| Crystal | Space group | System | Theory | Result |
|---|---|---|---|---|
| Y3GaN | Pm-3m | - | r2SCAN | electronic density of states near the Fermi level (within about 0.2 eV) 0.375 states/eV per atom; direction-averaged ωp 3.263 eV; direction-averaged ρλ 22.30 10⁻¹⁶ Ω m² |
| AgIr2 | I4/mmm | - | WC | electronic density of states near the Fermi level (within about 0.2 eV) 0.857 states/eV per atom; mean Fermi speed 3.625 10⁵ m/s |
| TiYLa2 | Pmmm | on the lattice of La2YSc | HSE06 | electronic density of states near the Fermi level (within about 0.2 eV) 0.784 states/eV per atom |
| AlCuMg | P-62m | - | r2SCAN | electronic density of states near the Fermi level (within about 0.2 eV) 0.325 states/eV per atom |